Calculated properties

trigonal CdSbP (P3m1, #156)
functional: rVV10
remark: doubtful
mean Fermi velocity: 7.324 10⁵ m/s

tetragonal intermetallic HfNi3Zn4 (I4/mmm, #139)
functional: MACE-MPA-0 (machine-learned potential)
energy of formation: -0.1 eV per atom

tetragonal Ti2WB2 (titanium tungsten boride) (P4/mbm, #127)
functional: r2SCAN meta-GGA
energy of formation: -0.7 eV per atom

hexagonal intermetallic PdSn (P63/mmc, #194)
functional: DFT (PBEsol)
remark: without LO-TO splitting
top optical phonon: 223 cm⁻¹

tetragonal Ga5P2As3 (I-4m2, #119)
functional: GFN1-xTB (tight binding)
remark: without LO-TO splitting
top optical phonon: 321 cm⁻¹

hexagonal SrLiSb (strontium lithium antimonide) (P-6m2, #187), at the lattice parameters of SrLiBi
functional: r²SCAN+SOC
calculated band gap: 0.5 eV

Mg3Sc3Rh2 (P-62m)
functional: HSE06 hybrid DFT
remark: without LO-TO splitting
top optical phonon: 291 cm⁻¹

orthorhombic Ti3NiPd2Ge3 (titanium nickel palladium germanide) (Amm2, #38), uniaxial ε_[100] = +4.5%, ε⊥ = 0
functional: r2SCAN meta-GGA
density of states within about 0.2 eV of the Fermi level: 0.570 states/eV per atom
energy relative to the unstrained cell: 20.71 meV/atom
uniaxial stress, positive in tension: 9.519 GPa